Relaxed structures from a DFT study of interstitial Co in HfZrO4 (P21)

They can include metastable forms and reference structures, such as a clean host or a free molecule. Learned potentials proposed many of the starting structures, and made any amorphous part.

A periodic cell (CoHf32O128Zr32, charge +5, atomic moments summing to 1.8 μB), relaxed in r2SCAN:
193
Lattice="10.1016 -10.1551 -0.0009 -10.1016 -10.1551 0.0009 -10.097 0 -10.5312" pbc="T T T"
Hf -9.179 -15.188 -10.418
Hf -13.909 -10.212 -10.353
Hf -13.818 -5.073 -10.378
Hf -13.987 -15.232 -10.332
Hf -19.085 -10.19 -10.349
Hf -3.872 -10.157 -10.349
Hf -8.924 -10.146 -10.346
Hf -8.932 -5.082 -10.346
O -7.791 -16.825 -10.106
Co -6.511 -15.511 -9.939
O -7.892 -11.972 -9.803
O -2.845 -11.971 -9.805
O -12.927 -11.936 -9.795
O -13.044 -6.864 -9.788
O -7.914 -6.878 -9.796
O -2.849 -6.881 -9.805
O -7.875 -1.737 -9.777
O -5.352 -14.108 -9.425
O -10.29 -13.931 -9.273
O -15.234 -8.942 -9.33
O -10.305 -8.879 -9.33
O -5.254 -8.918 -9.322
O -0.169 -8.879 -9.297
O -10.309 -3.802 -9.304
O -5.253 -3.813 -9.301
O -10.231 -16.496 -9.129
O -5.227 -11.493 -9.134
O -15.316 -11.44 -9.111
O -10.27 -11.412 -9.119
O -0.166 -11.416 -9.115
O -10.331 -6.35 -9.11
O -5.234 -6.364 -9.075
O -5.454 -16.555 -8.867
O -7.738 -19.295 -8.825
O -7.794 -14.744 -8.738
O -12.991 -14.524 -8.589
O -2.943 -14.528 -8.605
O -7.957 -9.459 -8.598
O -2.888 -9.453 -8.61
O -12.942 -9.416 -8.61
O -7.956 -4.375 -8.586
Zr -8.939 -7.611 -8.054
Zr -8.96 -17.759 -7.993
Zr -13.977 -12.707 -8.023
Zr -3.817 -12.674 -8.027
Zr -8.932 -12.639 -8.029
Zr -13.937 -7.663 -7.992
Zr -3.87 -7.622 -8.041
Zr -8.912 -2.555 -8.038
Zr -11.315 -15.228 -7.688
Zr -16.329 -10.172 -7.724
Zr -11.274 -10.15 -7.716
Zr -6.245 -10.168 -7.747
Zr -1.187 -10.143 -7.729
Zr -11.274 -5.059 -7.697
Zr -6.244 -5.08 -7.702
Zr -6.218 -15.218 -7.375
O -12.25 -11.985 -7.17
O -7.194 -12.038 -7.177
O -2.168 -11.977 -7.17
O -12.283 -6.882 -7.164
O -2.156 -6.911 -7.176
O -7.226 -1.793 -7.165
O -7.281 -17.029 -7.083
O -7.243 -6.912 -7.126
O -9.884 -13.984 -6.675
O -15.005 -8.896 -6.666
O -9.931 -8.887 -6.653
O -4.875 -8.904 -6.69
O 0.213 -8.884 -6.686
O -4.823 -13.942 -6.585
O -9.924 -3.805 -6.638
O -4.871 -3.822 -6.644
O -14.958 -11.426 -6.46
O -9.877 -11.436 -6.477
O -4.853 -11.425 -6.482
O 0.183 -11.42 -6.456
O -9.927 -16.508 -6.427
O -4.877 -6.365 -6.384
O -9.909 -6.339 -6.448
O -4.885 -16.518 -6.34
O -12.336 -9.384 -5.977
O -7.25 -9.431 -5.984
O -2.182 -9.414 -5.98
O 2.815 -9.42 -6.009
O -7.276 -4.308 -5.953
O -2.196 -4.338 -5.951
O -2.199 -14.497 -5.948
O -7.305 -14.433 -5.876
Hf -6.253 -17.821 -5.356
Hf -11.273 -12.692 -5.428
Hf -1.17 -12.698 -5.407
Hf -6.202 -12.648 -5.377
Hf -6.216 -7.675 -5.438
Hf -11.301 -7.611 -5.429
Hf -1.164 -7.633 -5.422
Hf -6.219 -2.539 -5.424
Hf -13.971 -10.173 -5.079
Hf -8.934 -10.158 -5.095
Hf -3.851 -10.193 -5.144
Hf 1.177 -10.174 -5.082
Hf -8.938 -5.056 -5.087
Hf -3.858 -5.091 -5.065
Hf -8.976 -15.25 -5.033
Hf -3.853 -15.231 -5.016
O -2.851 -11.98 -4.555
O -2.82 -6.892 -4.554
O -2.835 -1.787 -4.556
O -2.846 -17.018 -4.523
O 2.201 -11.952 -4.542
O -7.867 -11.902 -4.527
O 2.189 -6.877 -4.525
O -7.84 -6.838 -4.486
O -10.326 -8.891 -4.068
O -5.209 -8.929 -4.112
O -0.188 -8.898 -4.061
O 4.851 -8.912 -4.05
O -5.258 -3.842 -4.072
O -0.206 -3.807 -4.052
O -5.266 -13.962 -4.018
O -0.194 -13.961 -4.042
O -0.198 -16.498 -3.876
O -10.272 -11.429 -3.871
O -5.21 -11.436 -3.879
O -0.185 -11.432 -3.856
O 4.863 -11.449 -3.857
O -5.244 -16.515 -3.79
O -0.206 -6.361 -3.817
O -5.15 -6.387 -3.688
O -2.849 -9.486 -3.389
O -7.947 -9.405 -3.383
O -2.906 -19.613 -3.331
O -7.972 -14.55 -3.304
O -2.906 -14.512 -3.298
O 2.157 -14.511 -3.305
O 2.168 -9.443 -3.347
O -2.879 -4.344 -3.345
Zr -3.756 -7.747 -2.855
Zr -3.887 -17.771 -2.762
Zr -8.905 -12.702 -2.782
Zr -3.879 -12.677 -2.765
Zr 1.183 -12.671 -2.804
Zr -9.051 -7.653 -2.822
Zr 1.185 -7.615 -2.765
Zr -3.857 -2.535 -2.798
Zr -6.262 -10.19 -2.557
Zr -1.223 -15.236 -2.47
Zr -11.314 -10.183 -2.483
Zr -1.138 -10.169 -2.457
Zr 3.873 -10.144 -2.466
Zr -6.223 -5.06 -2.531
Zr -1.175 -5.042 -2.463
Zr -6.244 -15.216 -2.42
O -7.278 -6.957 -2.013
O -2.175 -17.071 -1.902
O -7.176 -12.037 -1.936
O -2.168 -11.964 -1.881
O 2.895 -12.004 -1.898
O 2.863 -6.9 -1.872
O -2.155 -1.833 -1.906
O -2.349 -6.752 -1.792
O -4.959 -8.79 -1.45
O 0.163 -13.954 -1.393
O -4.856 -13.945 -1.357
O -9.944 -8.905 -1.391
O 0.153 -8.874 -1.379
O 5.219 -8.881 -1.385
O -4.889 -3.807 -1.433
O 0.185 -3.804 -1.38
O 0.14 -16.522 -1.205
O -9.892 -11.428 -1.199
O -4.856 -11.376 -1.206
O 0.199 -11.419 -1.194
O 5.262 -11.403 -1.205
O 0.132 -6.352 -1.176
O -4.875 -16.496 -1.148
O -7.319 -9.562 -0.809
O -2.259 -9.338 -0.76
O -2.176 -14.502 -0.66
O 2.785 -14.478 -0.672
O 2.844 -9.432 -0.698
O 7.896 -9.433 -0.689
O -5.362 -6.155 -0.717
O -2.174 -4.272 -0.702
O 2.838 -4.319 -0.659
Hf -1.236 -17.815 -0.16
Hf -1.189 -12.674 -0.16
Hf 3.9 -12.594 -0.188
Hf -1.15 -2.514 -0.155
Hf -6.221 -12.684 -0.147
Hf -6.314 -8.004 -0.105
Hf -1.194 -7.609 -0.137
Hf 3.869 -7.624 -0.142

A periodic cell (CoHf32O128Zr32, charge -3), relaxed in r2SCAN:
193
Lattice="10.1016 -10.1551 -0.0009 -10.1016 -10.1551 0.0009 -10.097 0 -10.5312" pbc="T T T"
Hf -13.956 -15.224 -10.352
Hf -13.975 -10.156 -10.357
Hf -3.894 -10.182 -10.358
Hf -8.959 -10.047 -10.376
Hf -13.943 -5.082 -10.402
Hf -8.925 -5.044 -10.368
Hf -19.023 -10.115 -10.321
Hf -8.902 -15.259 -10.162
O -7.901 -17.07 -9.854
O -7.882 -11.685 -9.868
O -2.914 -6.907 -9.88
O -12.969 -11.952 -9.849
O -2.826 -11.942 -9.832
O -12.933 -6.875 -9.825
O -7.898 -6.844 -9.844
O -7.905 -1.805 -9.841
O -5.081 -13.959 -9.398
O -10.312 -13.878 -9.361
O -5.271 -8.892 -9.356
O -15.335 -8.885 -9.335
O -0.194 -8.864 -9.316
O -10.318 -8.807 -9.317
O -10.287 -3.771 -9.336
O -5.247 -3.8 -9.34
O -10.454 -16.537 -9.245
O -5.209 -16.529 -9.213
O -10.343 -11.337 -9.179
O -15.332 -11.418 -9.113
O -5.224 -11.437 -9.071
O -0.173 -11.401 -9.129
O -10.275 -6.297 -9.134
O -5.255 -6.334 -9.138
O -7.549 -13.962 -9.043
O -7.936 -19.634 -8.602
O -12.977 -14.515 -8.635
O -2.848 -14.546 -8.615
O -2.901 -9.455 -8.607
O -12.995 -9.444 -8.607
O -7.956 -9.359 -8.603
O -7.947 -4.358 -8.61
Zr -13.942 -12.697 -8.068
Zr -3.855 -12.7 -8.066
Zr -8.895 -12.572 -8.144
Zr -13.967 -7.607 -8.066
Zr -8.922 -7.559 -8.06
Zr -3.87 -7.606 -8.087
Zr -8.91 -2.507 -8.067
Zr -8.895 -17.59 -7.995
Zr -6.197 -15.326 -7.781
Zr -11.188 -15.247 -7.73
Zr -16.343 -10.112 -7.724
Zr -11.282 -10.106 -7.716
Zr -6.248 -10.126 -7.748
Zr -1.155 -10.106 -7.748
Zr -11.274 -5.053 -7.733
Zr -6.23 -5.051 -7.742
Co -8.46 -14.894 -7.473
O -6.979 -17.35 -7.249
O -2.135 -11.99 -7.206
O -12.272 -11.935 -7.183
O -12.235 -6.923 -7.201
O -7.214 -6.876 -7.185
O -2.217 -6.949 -7.19
O -7.198 -1.832 -7.201
O -7.236 -11.883 -7.142
O -4.856 -13.935 -6.659
O -4.881 -8.869 -6.673
O -9.914 -8.837 -6.662
O -9.914 -3.783 -6.674
O -4.881 -3.795 -6.685
O -9.946 -13.88 -6.637
O -14.906 -8.904 -6.639
O 0.2 -8.874 -6.64
O -4.783 -16.501 -6.476
O -9.931 -11.352 -6.457
O -4.856 -11.403 -6.457
O 0.207 -11.408 -6.475
O -9.905 -6.317 -6.463
O -4.867 -6.321 -6.474
O -14.952 -11.427 -6.446
O -0.014 -6.409 -6.339
O -7.244 -14.472 -5.96
O -2.195 -14.484 -5.966
O -2.214 -9.464 -5.973
O -7.261 -9.372 -5.957
O -7.256 -4.32 -5.979
O -2.23 -4.287 -5.977
O 2.906 -9.492 -5.907
O -12.29 -9.4 -5.942
Hf -6.226 -12.677 -5.46
Hf -1.177 -12.669 -5.451
Hf -6.175 -17.805 -5.433
Hf -11.276 -12.677 -5.441
Hf -1.254 -7.681 -5.391
Hf -11.275 -7.594 -5.428
Hf -6.228 -7.59 -5.44
Hf -6.228 -2.519 -5.442
Hf -8.953 -15.305 -5.079
Hf -3.881 -15.204 -5.104
Hf -13.967 -10.166 -5.083
Hf -3.905 -10.153 -5.098
Hf -8.927 -10.13 -5.095
Hf 1.178 -10.141 -5.103
Hf -8.932 -5.049 -5.103
Hf -3.875 -5.049 -5.117
O -2.852 -17.02 -4.566
O 2.193 -11.955 -4.574
O -7.894 -11.927 -4.556
O -2.86 -11.948 -4.574
O -7.907 -6.852 -4.567
O 2.197 -6.925 -4.609
O -2.882 -6.849 -4.557
O -2.85 -1.795 -4.547
O -5.254 -13.943 -4.068
O -0.206 -13.944 -4.086
O -10.295 -8.861 -4.058
O -5.261 -8.873 -4.067
O -5.248 -3.793 -4.089
O -0.196 -8.894 -4.045
O 4.873 -8.896 -4.04
O -0.227 -3.803 -4.041
O -5.234 -16.487 -3.876
O -0.189 -16.477 -3.875
O -10.279 -11.41 -3.857
O -5.23 -11.41 -3.855
O -0.197 -11.412 -3.879
O -5.248 -6.343 -3.889
O 4.865 -11.424 -3.839
O -0.189 -6.375 -3.796
O -2.895 -14.51 -3.351
O 2.145 -14.506 -3.38
O -2.89 -9.411 -3.365
O -2.88 -19.588 -3.336
O -7.935 -14.508 -3.339
O 2.15 -9.467 -3.326
O -7.957 -9.439 -3.329
O -2.911 -4.374 -3.334
Zr -3.868 -17.754 -2.797
Zr -8.915 -12.679 -2.81
Zr -3.869 -12.682 -2.799
Zr 1.168 -12.672 -2.802
Zr -8.932 -7.573 -2.785
Zr -3.892 -7.586 -2.802
Zr 1.2 -7.613 -2.791
Zr -3.892 -2.534 -2.766
Zr -6.231 -15.196 -2.476
Zr -1.163 -15.198 -2.456
Zr -11.283 -10.138 -2.455
Zr -6.252 -10.14 -2.467
Zr -1.191 -10.127 -2.477
Zr -6.255 -5.071 -2.5
Zr -1.176 -5.046 -2.477
Zr 3.862 -10.178 -2.425
O -7.178 -6.961 -1.959
O -2.158 -17.049 -1.935
O -7.204 -11.987 -1.925
O 2.874 -12.019 -1.902
O -2.177 -11.947 -1.941
O -2.181 -6.883 -1.918
O 2.891 -6.866 -1.943
O -2.163 -1.826 -1.924
O -4.872 -13.943 -1.406
O 0.136 -13.893 -1.437
O -9.923 -8.861 -1.394
O -4.87 -8.886 -1.41
O 5.228 -8.884 -1.403
O 0.149 -8.836 -1.413
O -4.9 -3.825 -1.434
O 0.194 -3.784 -1.399
O -4.858 -16.483 -1.22
O 0.216 -16.458 -1.221
O -9.901 -11.397 -1.195
O -4.863 -11.411 -1.196
O 0.19 -11.36 -1.22
O 5.205 -11.443 -1.155
O -4.845 -6.348 -1.235
O 0.192 -6.316 -1.188
O 2.811 -14.584 -0.813
O -2.22 -14.466 -0.725
O -7.245 -9.429 -0.696
O -2.209 -9.397 -0.702
O 7.888 -9.439 -0.701
O 2.807 -9.318 -0.741
O -2.185 -4.308 -0.711
O 2.856 -4.322 -0.7
Hf -1.176 -17.756 -0.185
Hf -6.222 -12.678 -0.162
Hf -1.167 -12.654 -0.188
Hf -6.218 -7.621 -0.189
Hf -1.182 -7.58 -0.18
Hf 3.88 -7.588 -0.182
Hf -1.161 -2.505 -0.171
Hf 3.726 -12.837 -0.075

A periodic cell (CoHf32O128Zr32, charge -2, atomic moments summing to 1 μB), relaxed in r2SCAN:
193
Lattice="10.1016 -10.1551 -0.0009 -10.1016 -10.1551 0.0009 -10.097 0 -10.5312" pbc="T T T"
Hf -13.958 -15.219 -10.359
Hf -13.969 -10.152 -10.366
Hf -3.888 -10.174 -10.356
Hf -8.951 -10.054 -10.381
Hf -13.948 -5.078 -10.395
Hf -8.918 -5.043 -10.366
Hf -19.014 -10.123 -10.342
Hf -8.911 -15.268 -10.191
O -7.894 -17.081 -9.901
O -7.895 -11.729 -9.869
O -2.912 -6.903 -9.877
O -12.961 -11.944 -9.85
O -2.833 -11.941 -9.827
O -12.931 -6.871 -9.827
O -7.892 -6.845 -9.841
O -7.902 -1.802 -9.845
O -5.107 -13.964 -9.39
O -10.302 -13.87 -9.36
O -10.465 -16.544 -9.268
O -15.328 -8.884 -9.342
O -5.257 -8.885 -9.345
O -0.183 -8.872 -9.335
O -10.309 -8.811 -9.321
O -10.287 -3.771 -9.335
O -5.246 -3.794 -9.341
O -5.207 -16.529 -9.2
O -10.327 -11.335 -9.17
O -15.331 -11.412 -9.12
O -5.234 -11.438 -9.079
O -0.172 -11.399 -9.131
O -10.27 -6.298 -9.135
O -5.244 -6.331 -9.134
O -7.591 -14.014 -8.908
O -7.923 -19.625 -8.623
O -12.983 -14.501 -8.642
O -2.855 -14.538 -8.613
O -12.992 -9.441 -8.611
O -7.951 -9.374 -8.606
O -2.891 -9.443 -8.609
O -7.943 -4.354 -8.608
Zr -8.887 -17.651 -8.083
Zr -13.951 -12.682 -8.073
Zr -3.861 -12.703 -8.061
Zr -8.916 -12.549 -8.135
Zr -13.956 -7.61 -8.066
Zr -8.914 -7.56 -8.062
Zr -3.854 -7.597 -8.085
Zr -8.907 -2.505 -8.068
Zr -6.211 -15.351 -7.782
Zr -11.223 -15.231 -7.767
Zr -16.334 -10.112 -7.725
Zr -11.282 -10.096 -7.717
Zr -6.241 -10.12 -7.741
Zr -1.155 -10.103 -7.745
Zr -11.27 -5.048 -7.735
Zr -6.224 -5.047 -7.742
Co -8.573 -15.016 -7.511
O -7.006 -17.34 -7.238
O -2.144 -11.97 -7.2
O -12.269 -11.937 -7.187
O -12.233 -6.915 -7.202
O -7.202 -6.875 -7.188
O -2.159 -6.924 -7.198
O -7.197 -1.826 -7.201
O -7.249 -11.882 -7.14
O -4.884 -13.945 -6.666
O -4.868 -8.865 -6.678
O -9.91 -8.835 -6.665
O 0.203 -8.848 -6.656
O -9.914 -3.775 -6.673
O -4.87 -3.791 -6.683
O -9.939 -13.877 -6.647
O -14.911 -8.9 -6.644
O -4.796 -16.501 -6.476
O -14.95 -11.422 -6.451
O -9.93 -11.35 -6.462
O -4.857 -11.404 -6.461
O 0.206 -11.394 -6.476
O -9.899 -6.31 -6.466
O -4.844 -6.322 -6.478
O -9.951 -16.474 -6.404
O -7.286 -14.487 -5.99
O -2.201 -14.471 -5.973
O -7.253 -9.367 -5.96
O -2.195 -9.413 -5.969
O -7.249 -4.316 -5.976
O -2.212 -4.295 -5.98
O 2.901 -9.482 -5.913
O -12.29 -9.394 -5.948
Hf -6.227 -12.675 -5.466
Hf -1.173 -12.664 -5.452
Hf -6.187 -17.799 -5.432
Hf -11.282 -12.668 -5.448
Hf -11.268 -7.587 -5.43
Hf -6.218 -7.584 -5.442
Hf -1.184 -7.622 -5.435
Hf -6.225 -2.518 -5.44
Hf -3.88 -15.205 -5.105
Hf -13.968 -10.158 -5.088
Hf -8.92 -10.126 -5.098
Hf -3.883 -10.14 -5.109
Hf 1.178 -10.136 -5.102
Hf -8.926 -5.045 -5.101
Hf -3.867 -5.05 -5.115
Hf -8.937 -15.241 -4.986
O -2.848 -17.014 -4.571
O -7.901 -11.939 -4.557
O -2.853 -11.937 -4.579
O 2.197 -11.948 -4.573
O -2.843 -6.851 -4.57
O 2.214 -6.879 -4.579
O -7.898 -6.847 -4.572
O -2.848 -1.792 -4.553
O -5.264 -13.945 -4.074
O -0.201 -13.937 -4.085
O -10.289 -8.856 -4.065
O -5.247 -8.867 -4.078
O -0.19 -8.866 -4.06
O -5.244 -3.79 -4.085
O 4.872 -8.891 -4.046
O -0.219 -3.784 -4.031
O -5.224 -16.485 -3.871
O -0.183 -16.473 -3.88
O -10.281 -11.399 -3.862
O -5.231 -11.409 -3.871
O -0.19 -11.4 -3.878
O -5.228 -6.333 -3.889
O 4.871 -11.418 -3.842
O -0.171 -6.343 -3.819
O -2.896 -14.502 -3.356
O 2.149 -14.506 -3.366
O -2.893 -9.422 -3.36
O -2.88 -19.585 -3.344
O -7.933 -14.496 -3.317
O 2.155 -9.451 -3.329
O -7.948 -9.439 -3.338
O -2.903 -4.367 -3.337
Zr -3.866 -17.753 -2.802
Zr -3.866 -12.673 -2.809
Zr 1.174 -12.668 -2.798
Zr -8.92 -12.648 -2.791
Zr -8.923 -7.571 -2.793
Zr -3.872 -7.583 -2.816
Zr 1.206 -7.608 -2.786
Zr -3.888 -2.53 -2.772
Zr -6.212 -15.202 -2.465
Zr -1.162 -15.193 -2.464
Zr -11.285 -10.133 -2.464
Zr -6.238 -10.136 -2.48
Zr -1.188 -10.12 -2.483
Zr -6.25 -5.064 -2.488
Zr -1.184 -5.039 -2.46
Zr 3.865 -10.168 -2.433
O -7.168 -6.946 -1.969
O -2.159 -17.042 -1.94
O -7.201 -11.978 -1.926
O 2.882 -12.005 -1.907
O -2.172 -11.946 -1.945
O -2.166 -6.879 -1.923
O 2.898 -6.869 -1.932
O -2.162 -1.824 -1.924
O -4.864 -13.941 -1.408
O 0.143 -13.897 -1.434
O -9.922 -8.862 -1.407
O -4.859 -8.88 -1.422
O 5.233 -8.883 -1.403
O 0.159 -8.838 -1.414
O -4.89 -3.817 -1.43
O 0.194 -3.779 -1.395
O -4.856 -16.481 -1.217
O 0.22 -16.458 -1.235
O -9.902 -11.396 -1.2
O -4.857 -11.408 -1.204
O 0.191 -11.361 -1.219
O 5.203 -11.442 -1.151
O -4.836 -6.343 -1.235
O 0.199 -6.313 -1.193
O 2.825 -14.55 -0.766
O -2.213 -14.465 -0.724
O -7.236 -9.427 -0.711
O -2.201 -9.392 -0.704
O 7.887 -9.437 -0.706
O 2.819 -9.329 -0.733
O -2.186 -4.306 -0.706
O 2.864 -4.321 -0.698
Hf -1.179 -17.758 -0.203
Hf -6.218 -12.673 -0.167
Hf -1.168 -12.653 -0.196
Hf -6.201 -7.628 -0.205
Hf -1.176 -7.579 -0.178
Hf 3.886 -7.59 -0.175
Hf -1.164 -2.503 -0.165
Hf 3.767 -12.793 -0.087

A periodic cell (CoHf32O128Zr32, charge +3), relaxed in r2SCAN:
193
Lattice="10.1016 -10.1551 -0.0009 -10.1016 -10.1551 0.0009 -10.097 0 -10.5312" pbc="T T T"
Hf -13.971 -15.241 -10.387
Hf -8.938 -15.22 -10.37
Hf -18.994 -10.203 -10.377
Hf -13.955 -10.17 -10.37
Hf -3.869 -10.123 -10.366
Hf -14.019 -5.095 -10.359
Hf -8.928 -5.095 -10.438
Hf -8.914 -10.14 -10.33
O -7.934 -6.915 -9.867
O -7.885 -17.014 -9.831
O -12.938 -11.951 -9.809
O -7.866 -11.931 -9.785
O -12.94 -6.856 -9.812
O -2.843 -6.868 -9.837
O -7.861 -1.872 -9.85
O -2.652 -11.812 -9.726
O -10.245 -19.041 -9.401
O -10.237 -3.703 -9.369
O -10.294 -13.954 -9.317
O -5.235 -13.955 -9.321
O -15.313 -8.872 -9.339
O -10.305 -8.859 -9.306
O -5.245 -8.878 -9.327
O -5.247 -3.813 -9.335
O -10.298 -16.478 -9.146
O -5.226 -16.498 -9.126
O -15.293 -11.436 -9.114
O -10.261 -11.412 -9.08
O -5.158 -11.424 -9.116
O -10.288 -6.292 -9.15
O -5.24 -6.346 -9.146
O -2.854 -14.466 -8.665
O -7.893 -4.512 -8.696
O -7.82 -19.542 -8.593
O -13.003 -14.54 -8.61
O -7.948 -14.539 -8.614
O 0.307 -11.197 -8.617
O -13.015 -9.452 -8.576
O -7.936 -9.423 -8.584
O -2.905 -9.371 -8.633
Zr -8.926 -17.664 -8.112
Zr -13.922 -12.717 -8.061
Zr -13.937 -7.586 -8.066
Zr -8.918 -7.585 -8.063
Zr -3.875 -7.581 -8.073
Zr -8.906 -12.686 -8.04
Zr -3.859 -12.687 -8.036
Zr -8.771 -2.826 -8.032
Zr -16.111 -10.11 -7.775
Zr -11.292 -15.219 -7.728
Zr -6.24 -15.219 -7.729
Zr -1.333 -10.17 -7.74
Zr -11.274 -10.137 -7.715
Zr -6.229 -10.145 -7.733
Zr -11.314 -5.072 -7.738
Zr -6.166 -5.102 -7.734
Co 1.426 -10.363 -7.278
O -7.213 -17.061 -7.168
O -12.257 -11.982 -7.173
O -7.189 -11.98 -7.177
O -12.258 -6.875 -7.175
O -7.202 -6.88 -7.177
O -2.155 -6.91 -7.179
O -7.329 -1.595 -7.234
O -2.124 -11.977 -7.146
O 0.229 -8.956 -6.829
O -9.919 -13.979 -6.669
O -4.862 -13.958 -6.678
O -9.912 -8.872 -6.659
O -4.858 -8.876 -6.67
O -9.987 -3.805 -6.679
O -4.896 -3.79 -6.654
O -14.978 -8.848 -6.625
O -9.903 -16.539 -6.481
O -4.857 -16.484 -6.464
O -14.981 -11.41 -6.461
O -4.825 -11.423 -6.453
O -9.9 -6.329 -6.473
O -4.856 -6.329 -6.467
O -9.909 -11.424 -6.427
O 0.241 -11.371 -6.192
O -7.392 -4.116 -6.129
O -7.247 -14.486 -5.974
O -2.223 -14.458 -5.97
O 2.68 -9.536 -6.046
O -12.308 -9.391 -5.96
O -7.24 -9.412 -5.959
O -2.185 -9.397 -5.971
O -2.218 -4.319 -5.984
Hf -6.21 -17.718 -5.416
Hf -11.269 -12.697 -5.422
Hf -6.217 -12.688 -5.43
Hf -1.178 -12.71 -5.377
Hf -11.257 -7.612 -5.422
Hf -6.225 -7.631 -5.431
Hf -1.198 -7.613 -5.429
Hf -6.213 -2.507 -5.398
Hf -8.921 -15.239 -5.116
Hf -3.874 -15.223 -5.094
Hf -8.914 -10.159 -5.079
Hf -13.948 -10.148 -5.064
Hf -3.883 -10.149 -5.076
Hf -8.932 -5.077 -5.093
Hf -3.878 -5.063 -5.1
Hf 1.178 -10.206 -4.757
O -2.844 -17.018 -4.56
O -7.887 -11.955 -4.555
O 2.203 -6.884 -4.559
O -7.875 -6.831 -4.569
O -2.816 -6.846 -4.562
O -2.842 -1.787 -4.56
O -2.814 -11.918 -4.531
O 2.265 -11.943 -4.441
O -5.238 -13.958 -4.068
O -0.172 -13.968 -4.061
O -10.296 -8.891 -4.065
O -5.235 -8.878 -4.063
O 4.827 -8.892 -4.081
O -5.285 -3.799 -4.09
O -0.198 -3.825 -4.095
O -0.216 -8.879 -4.029
O -5.243 -16.508 -3.886
O -0.175 -16.5 -3.873
O -5.216 -11.416 -3.854
O -0.177 -6.355 -3.891
O -5.21 -6.339 -3.864
O -10.251 -11.437 -3.792
O 4.888 -11.423 -3.844
O -0.141 -11.456 -3.679
O -7.941 -14.529 -3.372
O -2.878 -14.504 -3.352
O 2.181 -14.54 -3.372
O -2.916 -4.362 -3.365
O -2.895 -19.596 -3.337
O -7.917 -9.419 -3.348
O -2.887 -9.435 -3.339
O 2.219 -9.376 -3.248
Zr -3.86 -17.757 -2.803
Zr -8.895 -12.728 -2.796
Zr -3.859 -12.683 -2.782
Zr -8.924 -7.614 -2.798
Zr -3.872 -7.616 -2.791
Zr 1.178 -7.573 -2.767
Zr -3.888 -2.544 -2.801
Zr 1.222 -12.745 -2.692
Zr -6.226 -15.228 -2.479
Zr -1.197 -15.239 -2.464
Zr -6.231 -10.146 -2.468
Zr -6.236 -5.091 -2.467
Zr -1.208 -5.112 -2.54
Zr -11.289 -10.155 -2.448
Zr 3.916 -10.154 -2.419
Zr -1.213 -10.146 -2.404
O -2.158 -17.056 -1.931
O -2.179 -11.96 -1.873
O 2.914 -11.963 -1.877
O -7.237 -11.948 -1.917
O -7.205 -6.912 -1.917
O -2.157 -6.933 -1.928
O 2.883 -6.883 -1.913
O -2.194 -1.846 -1.934
O 0.141 -3.852 -1.465
O -4.868 -13.971 -1.417
O 0.166 -13.99 -1.384
O -9.901 -8.923 -1.436
O -4.868 -8.887 -1.401
O 0.191 -8.889 -1.379
O 5.248 -8.884 -1.397
O -4.886 -3.819 -1.404
O -4.856 -16.504 -1.218
O 0.206 -16.522 -1.204
O -4.859 -11.424 -1.193
O 5.282 -11.435 -1.167
O -4.858 -6.353 -1.198
O 0.181 -6.354 -1.229
O 0.209 -11.442 -1.121
O 0.104 -1.304 -1.03
O -2.249 -4.378 -0.755
O 2.832 -4.324 -0.753
O -2.207 -14.484 -0.699
O 2.814 -14.452 -0.726
O -7.243 -9.41 -0.665
O -2.199 -9.4 -0.664
O 2.878 -9.429 -0.67
O 7.89 -9.388 -0.718
Hf -1.282 -2.667 -0.257
Hf -1.169 -17.784 -0.177
Hf -6.214 -12.711 -0.188
Hf -6.223 -7.615 -0.18
Hf -1.167 -7.606 -0.158
Hf 3.862 -7.624 -0.17
Hf -1.167 -12.691 -0.138
Hf 3.875 -12.687 -0.148
